r2SCAN on HSE06 geometries run on 4H-SiC, titanium-silicon pair (Ti_Si–Si_C), 4H polytype, charge +3, spin 1/2, on the quasi-cubic site of C and the quasi-cubic site of Si, about Cs symmetry, nucleus: Ti with 2 Si at 2.25 to 2.29 Å and 4 C at 2.33 to 2.63 Å, part of the defect and with the most spin (remark: transition-metal guests' couplings missed their lab check; the ground state is unsure; much of the isotropic part may be the PAW potential's error; the orbital term is left out, and may be large; in a test radical the isotropic part was over 25% off the all-electron value) finished: ⁴⁷Ti isotropic hyperfine coupling constant = -1.51 MHz
r2SCAN on HSE06 geometries run on baddeleyite (ZrO2), titanium-magnesium pair (Ti_Zr–Mg_Zr), charge -1, spin 1/2, about C1 symmetry, nucleus: Ti with 7 O at 1.78 to 2.51 Å, part of the defect, 4.22 Å from the atom with the most spin (remark: transition-metal guests' couplings missed their lab check; this charge is never the stable one; in a test radical the isotropic part was over 25% off the all-electron value) finished: ⁴⁷Ti isotropic hyperfine coupling constant = 0.00 MHz, A_dip(⁴⁷Ti) (A∥ = A_iso + 2A_dip) = -0.04 MHz
DD-PBE0 on HSE06 geometries run on anatase (TiO2), titanium-site nickel, charge -2, spin 1, about D2d symmetry, nucleus: Ti with 6 O at 1.86 to 2.03 Å, 2.99 Å from the atom with the most spin, mean of 4 alike (remark: hardly checked against measurements for such a metal) finished: ⁴⁷Ti isotropic hyperfine coupling constant = 0.35 MHz, A_dip(⁴⁷Ti) (A∥ = A_iso + 2A_dip) = -0.17 MHz
r2SCAN on HSE06 geometries run on hafnon (HfSiO4), titanium-aluminum pair (Ti_Hf–Al_Si), charge +2, spin 3/2, about C1 symmetry, nucleus: Ti with 7 O at 1.93 to 2.30 Å, part of the defect, 4.64 Å from the atom with the most spin (remark: transition-metal guests' couplings missed their lab check; much of the isotropic part may be the PAW potential's error; the orbital term is left out, and may be large; in a test radical the isotropic part was over 25% off the all-electron value) finished: ⁴⁷Ti isotropic hyperfine coupling constant = 2.07 MHz